{"formula": "NbSi2", "sg": "P6222", "case": "dissolved Ni, rich limits set by the pure elements or spontaneous vacancies, ignoring other compounds", "xc": "optB86b-vdW on r2SCAN geometries", "remark": "the same calculation in r2SCAN missed its lab check", "activation energy for Si-vacancy-mediated diffusion at equilibrium under Nb-rich conditions, referenced to the most stable site [eV]": 2.42, "equilibrium Ea for Si-vacancy-assisted diffusion from the ground-state site, Si-rich [eV]": 3.37}
{"formula": "RuSi", "sg": "Pm-3m", "case": "dissolved Co, rich limits set by the pure elements or spontaneous vacancies, ignoring other compounds", "xc": "optB86b-vdW on r2SCAN geometries", "remark": "the same calculation in r2SCAN missed its lab check; a structure wasn't relaxed in its final electronic state; may not be converged with the cell's size; this route is in doubt", "activation energy for Si-vacancy-mediated diffusion at equilibrium under Ru-rich conditions, referenced to the most stable site [eV]": 3.27, "equilibrium Ea for Si-vacancy-assisted diffusion from the ground-state site, Si-rich [eV]": 5.07}